Calculated properties

Within PBE0-D3(BJ)//ωB97X-D3(BJ), the gas-phase dissociative ionization e⁻ + YH(NMe2)2 → Y(NMe2)2 + H⁺ + 2 e⁻ (remark: not checked against measurements) is found to have a minimum energy thermochemically required for the reaction at 0 K of 16.54 eV.

One impact of a neutral 25 eV F atom on freestanding 1LG (incidence: normal, impact parameters: 1.10 Å and 1.11 Å (two first-layer C atoms), slab temperature: 0 K, depth origin: topmost host atom, positive downward) was studied in r²SCAN molecular dynamics (remark: one trajectory, not a mean), where its lattice kinetic energy of the slab at time 0.6 fs equals 0.00 eV, its lattice kinetic energy of the slab at time 4.4 fs equals 0.00 eV, its lattice kinetic energy of the slab at time 8.2 fs equals 0.03 eV, its lattice kinetic energy of the slab at time 12.9 fs equals 0.88 eV, its lattice kinetic energy of the slab at time 14.8 fs equals 2.40 eV and its lattice kinetic energy of the slab at time 21.4 fs equals 10.26 eV.

Within PBEsol ΔSCF on r²SCAN+rVV10 geometries, a Si atom (in Cl5Si2; bonded to 2 Cl and Si, and to F of the surface) of reacted Si2Cl6 (split into Cl5FSi2 (with F from the slab, on Hf) and Cl (on Hf)) on amorphous HfO2 with 6.7 F per nm² (coverage 0.84 per nm²) (remark: not checked against measurements; one small patch, and a learned potential made the glass; the surface is metastable, as it has a lower form; other products may be lower) is found to have a Si 2p3/2 core-level shift (CLS) from the line of Si with bonds to 3 Cl and to Si in gas-phase Si₂Cl₆ of 0.08 eV.

Within HSE06-D3(BJ)//r²SCAN+rVV10, the reaction SiH2Cl* → SiHCl* + H* (decomposition of an adsorbed fragment; the group's H moves to a surface Si atom that is three or more bonds from its site, and its Si atom bonds to a surface Si atom that is two bonds from its site) at the two atoms of one dimer (Si-SiH2Cl and Si-Cl) on otherwise clean Si(001)-(2×1) with one subsurface Ge atom directly below the reaction site (periodic surface cell, 2.36 nm²) (remark: not checked against measurements; a bare dimer is flat rather than buckled in some state; its electronic state is in doubt; the reference surface relaxed to a lower form) is found to have a ΔrE of -0.48 eV.

Within DFT (PBEsol), the band of the antisymmetric C-H stretch of CH2 bonded to two C (mixed with the antisymmetric C-H stretch of CH3 bonded to C; one mode per cell) at the reacting site after the step N-H* + Si(nPr)(OMe)3 → N-Si(nPr)(OMe)2* + MeOH on (0001)-oriented β-Si₃N₄ with 6.0 NH₂ and 6.0 NH surface species per nm² (supercell cross-section 1.5 nm²) (remark: the product may have lower forms) is found to have a mean internuclear distance r of the bonds taking part in the stretch of 1.106 Å.

the gas-phase protolysis Pt(CH3)2CpCl + HCl → Pt(CH3)CpCl2 + CH4 was studied in PBE0-D3(BJ)//ωB97X-D3(BJ) (remark: the same calculation in ωB97M-V missed its lab check on activation energies), where its singlet TS enthalpy at 298 K with respect to the isolated reactants (step 2 of 2) equals 131.2 kJ mol⁻¹.

gaseous SiCl2(NHtBu) (name: (tert-butylamido)dichlorosilicon) was studied in G0W0@ωB97X-D3(BJ)//ωB97X-D3(BJ) (remark: not checked against measurements), where its vertical ionization energy from occupied level 7 (counted from the HOMO, degenerate levels as one) equals 12.4 eV, its vertical ionization energy from occupied level 8 (counted from the HOMO, degenerate levels as one) equals 12.5 eV, its vertical ionization energy from occupied level 9 (counted from the HOMO, degenerate levels as one) equals 12.7 eV, its vertical ionization energy from occupied level 10 (counted from the HOMO, degenerate levels as one) equals 13.0 eV, its vertical ionization energy from occupied level 11 (counted from the HOMO, degenerate levels as one) equals 13.4 eV and its vertical ionization energy from occupied level 12 (counted from the HOMO, degenerate levels as one) equals 13.9 eV.

An O atom (bonded to 1 In, 1 Ga and 2 Zn; 3.25 Å from the defect) at an O vacancy holding one H (charge +1; as H on metal; the missing O was bonded to 1 In and 3 Zn; nearest metals Zn at 1.8 Å, Zn at 1.8 Å, Zn at 2.0 Å, In at 2.4 Å and Ga at 3.6 Å) in a-InGaZnO (In:Ga:Zn = 1:1:4) was studied in LAK on r²SCAN geometries (remark: such values missed their lab check; a learned potential made the glass), where its ¹⁷O quadrupole coupling C_Q (eQV_zz/h) equals 2.64 MHz.